Calculated properties

Q: What does r²SCAN give for Sc₄BBi₂ [I4/mmm, #139]?
A: The λ at the reflectance dip is 540 nm and the minimum reflectance of the dip is 39 %.

Task: estimate the r²SCAN result for BaSrCuSi3 [Fmmm].
Answer: λ at the reflectance dip 660 nm and minimum reflectance of the dip 35 %

Task: estimate the r²SCAN result for VMoFe₂ [P4/mmm, #123].
Answer: λ at the reflectance dip 530 nm and minimum reflectance of the dip 51 %

Q: What does r2SCAN+rVV10 give for BiSc₄Te₃ [I4/mmm, #139]?
A: The λ at the reflectance dip is 600 nm and the minimum reflectance of the dip is 27 %.

Q: What does r²SCAN give for Ge₃Se₂S [C2/m, #12]?
A: The λ at the reflectance dip is 400 nm and the minimum reflectance of the dip is 65 %.

Task: estimate the r²SCAN result for Ir2NbGa [I4/mmm].
Answer: λ at the reflectance dip 580 nm and minimum reflectance of the dip 51 %

Task: estimate the r²SCAN result for CaPtBi [P6₃mc, #186].
Answer: λ at the reflectance dip 600 nm and minimum reflectance of the dip 34 %

Task: estimate the r²SCAN result for NbFeRuIr [Pmmm, #47].
Answer: λ at the reflectance dip 720 nm and minimum reflectance of the dip 56 %